Compound  Symmetry  Theory  Average DOS within approximately ±0.2 eV of the Fermi level [states/eV per atom]  Average band velocity magnitude at E_F [10⁵ m/s]
AlCu2Ni  F-43m  PBEsol  0.396  8.169